DFT results

PET-OMat-S (machine-learned potential) gives orthorhombic ordered W₀.₅Mo₀.₅ (#35) (+2% biaxial strain in the (001) plane) a strain energy of 17.55 meV per atom and a mean in-plane stress (negative in compression) of 8.460 GPa.
DFT (PBEsol) predicts that PtAg (Pm-3m) has a density of states within about 0.2 eV of the Fermi energy of 1.216 states/eV per atom and a mean Fermi velocity ⟨v_F⟩ of 3.216 10⁵ m/s.